Calculated properties

One CO molecule in As₂Se₃ in the amorphous state (at one supercell's bottleneck, with a closest O–As contact of 2.96 Å and its centre 1.31 Å from the nearest atom of the empty host) was studied in r²SCAN+rVV10 (remark: a learned potential made the glass; a lower path may be missing), where its length of the hop over the barrier equals 2.6 Å, its largest net move of an atom of the glass in the hop over the barrier equals 2.1 Å, its barrier of that single hop from its shallower side (at coarser settings) equals 0.01 eV and its barrier of that single hop from its deeper side (at coarser settings) equals 0.68 eV.

The vacancy-vacancy pair (VO–VO) in m-hafnia (4-fold Hf-coordinated O site (mean distance 2.20 Å) and 4-fold Hf-coordinated O site (mean distance 2.20 Å), total magnetic moment 0 μB for q = 0 and 1 μB for q = -1, metastable configuration for q = 0) was studied in HISS (remark: the host also self-traps holes; such values missed their lab check), where its vertical emission energy if radiative (hole capture at charge -1) equals 4.83 eV and its vertical photoionization energy (hole release from charge 0) equals 6.33 eV.